First-principles data

Q: What does transition-state theory on ωB97M-V//r²SCAN+rVV10 give for the reaction Ge2H6 → Ge2H5* + H* (with the H going to the surface's O, opening one of the surface's Si-O bonds) on dehydrated amorphous SiO2 with 1.4 free OH groups per nm² and strained, exposed Si atoms (at a gas pressure of 10 Pa, in a 1.45 nm² simulation cell) (remark: r2SCAN+rVV10 missed its lab check on sticking probabilities; one patch of a glass that a learned potential made; the slab has a lower form)?
A: The Arrhenius activation energy of the reaction from the adsorbed state (250 °C) is 1.58 eV, the log10 of the rate constant of the reaction from the adsorbed state in s⁻¹ (250 °C) is -2.4, the log10 of the reverse rate constant in s⁻¹ (250 °C) is -7.9 and the log10 of the reaction probability per collision (250 °C) is -13.7.